Crystal & Symmetry & Case & Method & Remark & Result \\
\hline
HfSiO4 & I41/amd & W on Si's site, with the pure elements as reservoirs & HSE06 hybrid DFT & a hybrid suits this metal reservoir poorly; not checked against measurements & defect formation energy of the -4 charge state for E$_F$ at the valence band edge 30.61 eV \\
InAlP$_2$ & P$\bar{4}$m2 & Zr-for-In substitution, under the most favourable growth conditions for the dopant, Δμ_Zr = -2.99 eV and Δμ_In = -0.62 eV relative to the elemental phases & r2SCAN with HSE06 band edges & the defect may not keep this charge in a larger cell; not checked against measurements & defect formation energy of the -2 charge state for E$_F$ at the valence band edge 7.54 eV \\
GeAsSe & Pnna & Pd interstitial defect, under the most favourable growth conditions for the dopant, Δμ_Pd = -0.86 eV relative to the elemental phase & r2SCAN+rVV10 with HSE06 band edges & a lower state may be missing; not checked against measurements & defect formation energy of the +2 charge state for E$_F$ at the valence band edge 0.16 eV; defect formation energy of the +1 charge state for E$_F$ at the valence band edge 0.61 eV; defect formation energy of the 0 charge state for E$_F$ at the valence band edge 1.35 eV; formation energy (E$_F$ = E$_g$/2) 1.35 eV \\
cristobalite-like GeSe$_2$ & I$\bar{4}$2d & Be-for-Ge substitution, under the most favourable growth conditions for the dopant, Δμ_Be = -1.88 eV and Δμ_Ge = -0.9 eV relative to the elemental phases & r2SCAN+rVV10 with HSE06 band edges & not checked against measurements & defect formation energy of the 0 charge state for E$_F$ at the valence band edge 1.50 eV; defect formation energy of the -2 charge state for E$_F$ at the valence band edge 3.44 eV; formation energy (E$_F$ = E$_g$/2) 1.07 eV \\